Simulation summary

Task: estimate the r2SCAN+rVV10 result for AlMe3 adsorbed on AlN(10-10), with one OH on each top Al and one H on each top N (non-dissociative adsorption, θ = 1.08 nm⁻²) (remark: the surface is metastable, as it has a lower form).
Answer: minimum Al-O distance between adsorbate Al and surface O 1.91 Å and largest adsorption-induced change in Al-C bond length 0.053 Å

Task: estimate the vdW-DF2 result for AlMe2Cl adsorbed on Ir(111), with a quarter layer of O in fcc hollows (2×2) (coverage 0.98 per nm², intact) (remark: at best metastable, as a reacted form is lower in r2SCAN+rVV10).
Answer: minimum Al-O distance between adsorbate Al and surface O 1.88 Å

Task: estimate the r2SCAN+rVV10 result for [AlMe2Cl]2 adsorbed on α-cristobalite SiO2(101) with 4.9 single silanols per nm² (non-dissociative adsorption, θ = 0.61 nm⁻²) (remark: partly dissociated, with a bond stretched by over 18%).
Answer: minimum Al-O distance between adsorbate Al and surface O 1.92 Å, shortest O-H···Cl hydrogen bond length, from surface H to acceptor Cl 1.99 Å, largest adsorption-induced change in Al-Cl bond length 1.497 Å and largest adsorption-induced change in Al-C bond length 0.024 Å

Q: What does r2SCAN+rVV10 give for AlMe2F adsorbed on hydroxylated α-Al2O3(0001), with 15.3 bridging OH per nm² (coverage 0.73 per nm², intact)?
A: The minimum Al-O distance between adsorbate Al and surface O is 1.89 Å, the shortest O-H···F hydrogen bond length, from surface H to acceptor F is 1.75 Å, the largest adsorption-induced change in Al-F bond length is 0.068 Å and the largest adsorption-induced change in Al-C bond length is 0.036 Å.

Task: estimate the r2SCAN+rVV10 result for AlMe2Cl adsorbed on amorphous HfO2 with 6.7 OH per nm² (non-dissociative adsorption, θ = 0.84 nm⁻²) (remark: one small patch, and a learned potential made the glass).
Answer: minimum Al-O distance between adsorbate Al and surface O 1.83 Å, shortest O-H···Cl hydrogen bond length, from surface H to acceptor Cl 2.15 Å, largest adsorption-induced change in Al-Cl bond length 0.148 Å and largest adsorption-induced change in Al-C bond length 0.025 Å

Q: What does rev-vdW-DF2 give for AlCl3 adsorbed on TiN(111), with a full layer of O in the places of the next N, and H on one O in three (coverage 1.08 per nm², intact) (remark: an idealized termination)?
A: The minimum Al-O distance between adsorbate Al and surface O is 1.82 Å.

Task: estimate the r2SCAN+rVV10 result for AlMe2(OiPr) adsorbed on 4H-SiC(0001), with one OH on each top Si atom (non-dissociative adsorption, θ = 1.02 nm⁻²) (remark: an idealized termination).
Answer: minimum Al-O distance between adsorbate Al and surface O 1.93 Å, min. d(H···O), H-bond with surface O-H as the donor 1.59 Å, largest adsorption-induced change in Al-O bond length 0.095 Å, largest adsorption-induced change in C-O bond length 0.030 Å and largest adsorption-induced change in Al-C bond length 0.022 Å

Q: What does r2SCAN+rVV10 give for AlMe2Cl adsorbed on GaN(10-10), with one OH on each top Ga and one H on each top N (non-dissociative adsorption, θ = 1.01 nm⁻²)?
A: The minimum Al-O distance between adsorbate Al and surface O is 1.86 Å, the shortest O-H···Cl hydrogen bond length, from surface H to acceptor Cl is 2.34 Å, the largest adsorption-induced change in Al-Cl bond length is 0.115 Å and the largest adsorption-induced change in Al-C bond length is 0.027 Å.